With DFT (r2SCAN), we obtain for CaNbB₄ (calcium niobium boride) (P6/mmm) a formation energy per atom of -0.60 eV/atom. With r2SCAN+rVV10, we obtain for Hg₈Cd₃TiTe₁₂ (mercury cadmium titanium telluride) (P1) a formation energy per atom of -0.27 eV/atom. With r2SCAN+rVV10, we obtain for Sc₃GaO₆ (scandium gallium oxide) (Ia3̄) a formation energy per atom of -3.43 eV/atom. With r2SCAN+rVV10, we obtain for Rb₄OI (P4/nmm) a formation energy per atom of -1.13 eV/atom. With r2SCAN+U, we obtain for CaWO4 (P2/c) a formation energy per atom of -2.79 eV/atom. In the lab, CaWO4 (I41/a) shows a formation enthalpy of -1624 kJ/mol (298 K). Calculations on the Re-Ni compound Re₃Ni (P6₃/mmc) with DFT (r2SCAN) yield a formation energy per atom of -0.12 eV/atom. Calculations on ScInTe₃ (scandium indium telluride) (Fddd) with DFT (r2SCAN) yield a formation energy per atom of -0.85 eV/atom. With hybrid DFT (HSE06), we obtain for SrH₂O (P4/nmm) a formation energy per atom of -1.40 eV/atom. Calculations on the Li-Sr-Zn compound Li₂SrZn (R3m) with rev-vdW-DF2 yield a formation energy per atom of -0.09 eV/atom. With r2SCAN+rVV10, we obtain for Ge2SeS (Pmc21) a formation energy per atom of -0.24 eV/atom. With r2SCAN+rVV10, we obtain for In15WSe16S8 (Cm) a formation energy per atom of -0.54 eV/atom. With DFT (r2SCAN), we obtain for Ca3WO6 (P21/c) a formation energy per atom of -3.07 eV/atom. Measurements on Ca3WO6 (P21/c) find a formation enthalpy of -2930.5 kJ/mol (298 K).